We ran DFT (PBEsol) on the step along [010] on the (100) surface of W (Im-3m) (unreconstructed, one layer high, from the vicinal (501) surface with terraces 7.9 Å wide, for the W atom with 9 neighbours within 3.28 Å) and found that its outward displacement from the bulk position normal to the vicinal surface is -0.18 Å, its mean signed deviation of bond lengths from their bulk values is -2.1 % and its centre of gravity of the occupied d states referenced to the Fermi energy is -2.11 eV.
When the (01-12) trigonal Ni2Al3 surface (P-3m1) (D5₁₃, 15.9 Å slab relaxed in a 1×1 surface cell, cut between planes 1.83 Å apart, Ni and Al outermost on both faces, Al atom 0.31 Å below the top atom) is calculated with DFT (r2SCAN) (remark: the indices depend on the axes' setting, which may be turned 180° about c from the usual one), the outward displacement from the ideal bulk position is -0.07 Å, the lateral displacement relative to the bulk-terminated position is 0.19 Å, the QTAIM atomic charge is 1.24 e and the shortest Al-Ni interatomic distance is 2.447 Å.